DFT results

6H-SiC in P6_3mc, started as P63mc
functional: DFT-PBEsol
energy relative to the R3m structure: 0.18 meV/atom

CaTi2O4-type MgAl2O4
functional: PBE+D3(BJ)
remark: doubtful: it includes the strain energy of another functional's geometry
energy relative to the R3m structure: 34.10 meV/atom

zinc-blende ZnS in F-43m
functional: PET-MAD-S 1.6 (machine-learned potential)
energy relative to the R3m structure: -0.80 meV/atom

tetragonal ordered Mg0.5Cd0.5Te in I-42d
functional: r²SCAN+D3(BJ)
energy relative to the R3m structure: -0.24 meV/atom

hexagonal GeSe in P6_3mc
functional: PET-OMAD-S (machine-learned potential)
energy relative to the R3m structure: 151.3 meV/atom